Simulation summary

| crystal | space group | case | method | remark | result |
|---|---|---|---|---|---|
| B migration along the Σ5 (310)[001] symmetric tilt grain boundary in fcc Ir | - | - | r2SCAN meta-GGA | this method missed its lab check | activation energy Q for diffusion parallel to [001], incl. any defect formation 1.07 eV; activation energy Q for diffusion parallel to [1-30], incl. any defect formation 1.02 eV; activation energy in the easiest direction minus the bulk value -1.38 eV; ΔQ + E_seg for the direction of lowest activation energy, with ΔQ = Qgb − Q_bulk -3.15 eV |
| reaction Al(C2H5)3* → Al(C2H5)2* + C2H5* on Al/Ni-terminated NiAl(110) precovered with 3.0 (EtCp) per nm² | - | lateral cell area: 1.64 nm² | rev-vdW-DF2 | this method missed its lab check on clean surfaces' barriers; it binds differently on the clean surface; the clean surface's cell may differ in width | transition-state energy relative to that on the clean surface, both referenced to the gas phase 1.43 eV |
| silicon (Si) | Fd-3m | interstitial Zr at the Lomer edge dislocation, Burgers vector 1/2⟨110⟩, line along ⟨110⟩, glide plane (001), core structure: 5/7 ring, one defect per 15.4 Å of line | r2SCAN meta-GGA | the crystal between the cell's cores is strongly sheared | nearest-neighbour distance of Zr in the bulk, charge state +1 2.52 Å; Lowdin charge of Zr, bulk defect in charge state +1 0.15 e; Hirshfeld magnetic moment of Zr in the bulk in charge state +1 0.88 Bohr magnetons |
| layered hexagonal (held flat) Al0.67Sc0.33N with C on 4.17% of the anion sites and O on 4.17% of the anion sites | - | stress-free, one quasi-random Al32Sc16C2N44O2 cell | DFT-LDA | not checked against measurements | cell parameter a 3.403 Å; lattice parameter c 4.268 Å |
| amorphous In-Ga oxide (In:Ga = 2:1) | - | O atom (neighbours In at 2.06 Å (which has 5 O), In at 2.15 Å (6 O), In at 2.28 Å (6 O), In at 2.42 Å (6 O)), defect-free, quenched sample 8, 1 eV broadening, energy scale calibrated to ZnO's measured peak | r²SCAN with half a core hole | not checked against measurements; a learned potential made the glass | peak absorption cross section at the oxygen K edge (1st peak out of 4) 1.61 Mb; O K-edge XANES peak height (absolute cross section, 2nd of 4 peaks) 0.67 Mb; O K-edge XAS peak height (absolute cross section, 3rd of 4 peaks) 0.72 Mb; O K-edge XAS peak cross-section (peak 4 of 4) 0.69 Mb |
| elementary step *SiI3N(CH3)2 → *SiI2N(CH3)2 + *I on tetragonal-phase MoSi2(110) with mixed Mo/Si termination | - | - | r²SCAN+rVV10//rev-vdW-DF2 | not checked against measurements; an adsorbate has partly split | reaction energy with each species adsorbed separately -1.07 eV |
| Si-Ge bond breaking by HF2⁻(aq) in SiGe modeled as a SiH2(GeH3)-GeH3 cluster | - | without additional explicit water molecules, etchant 1 mol L⁻¹, associative route | r²SCAN-D4/SMD//B3LYP-D4 | this method missed its lab check; with so few waters the separated reactants lie too high, so the etchant seems too reactive | G_rel of the product complex (25 °C, reference: infinitely separated reactants) -54.6 kJ/mol |
| bare W(110) | - | Cl atom (bonded to 3 W of the surface; one of 3 alike) of reacted WOCl4 (split into ClOW (on W) and 3 × Cl (on W)), coverage 0.88 per nm² | r²SCAN+rVV10 | other products may be lower | length of the shortest bond from chlorine to surface tungsten 2.49 Å; maximum Cl–W bond distance to the substrate 2.59 Å; Δz above the uppermost heavy atom of the adsorbate-free surface 1.9 Å |